Compound & Theory & Remark & Hopping diffusion barrier E_hop along the lowest-barrier direction [eV] \\
\hline
a single N adatom on Al(100) & RPBE & the same calculation in r2SCAN+rVV10 missed its lab check on barriers & 0.488 \\